Calculations on the Rh₂Si(100) surface in No. 62 (10.7 Å film) with r2SCAN meta-GGA yield a DOS within ~0.2 eV of E_F of 0.736 states/eV per atom.
With TM, we obtain for a (100)-oriented film of Ba₂Au₅Ga (about 10 Å thick (on the ordered crystal's own axes)) a DOS within ~0.2 eV of E_F of 0.438 states/eV per atom.
Calculations on the HfNbIn(110) surface in No. 107 (22.6 Å film) with DFT (PBEsol) yield a DOS within ~0.2 eV of E_F of 1.253 states/eV per atom.
With HSE03, we obtain for the Mg₆RhBi₂(101̄0) surface in No. 189 (7.0 Å film) a DOS within ~0.2 eV of E_F of 0.162 states/eV per atom.
With DFT (PBEsol), we obtain for LaZn₃Al in No. 107 a DOS within ~0.2 eV of E_F of 0.440 states/eV per atom.
With DFT (PBEsol), we obtain for the (010) surface of Ag5BiTe6 in C2/m (18.6 Å film) a DOS within ~0.2 eV of E_F of 0.558 states/eV per atom.
With DFT (PBEsol), we obtain for the (11-20) surface of Be2Zr in P6/mmm (9.5 Å film) a DOS within ~0.2 eV of E_F of 0.977 states/eV per atom.
Calculations on V₂Ni₃ in No. 63 with PBEsol+SOC yield a DOS within ~0.2 eV of E_F of 1.100 states/eV per atom, a largest local spin magnetic moment μ_spin of 0.464 μ_B and a maximum absolute m_orb over all atomic sites of 0.011 μ_B.
Calculations on the (001) surface of NbMoSi in Pnma (16.1 Å film) with vdW-DF-cx yield a DOS within ~0.2 eV of E_F of 0.814 states/eV per atom.
Calculations on a (100)-oriented film of LaCoNiAs₂ (about 8 Å thick) with HSE06 hybrid DFT yield a DOS within ~0.2 eV of E_F of 0.256 states/eV per atom, a near-E_F spin polarization of 46.10 % and a largest local spin magnetic moment μ_spin of 1.727 μ_B.
Calculations on the L10 CoNi(110) surface (6.9 Å film) with r²SCAN+SOC yield a DOS within ~0.2 eV of E_F of 0.925 states/eV per atom, a largest local spin magnetic moment μ_spin of 2.083 μ_B and a maximum absolute m_orb over all atomic sites of 0.086 μ_B.
With HSE06 hybrid DFT, we obtain for the (100) surface of BaRhB in P4/nmm (9.7 Å film) (remark: doubtful) a DOS within ~0.2 eV of E_F of 0.468 states/eV per atom.